r2SCAN+rVV10 gives Cu$_2$AsF in P6$_3$/mmc, hexagonal a density of 6.87 g/cm³, a decomposition energy ΔE$_d$ (compound minus competing phases) of 266 meV per atom, an E$_{coh}$ of 3.55 eV atom⁻¹ and a D(E$_F$) of 0.36 per eV per atom.
r2SCAN+U+rVV10 predicts that BiFe$_3$O$_6$ in P6$_3$/mcm, hexagonal has a density of 6.24 g/cm³ and a decomposition energy ΔE$_d$ (compound minus competing phases) of 334 meV per atom.
DFT (r2SCAN) predicts that InSi in Cccm, orthorhombic has a density of 5.04 g/cm³, an E$_{coh}$ of 3.50 eV atom⁻¹ and a D(E$_F$) of 0.22 per eV per atom.
r2SCAN+rVV10 predicts that GeSe$_3$ in Cc, monoclinic has a density of 4.71 g/cm³ and an E$_{coh}$ of 3.24 eV atom⁻¹. When Ge0.25Se0.75 (alloy, amorphous) is measured, the density is 4.35 g/cm³.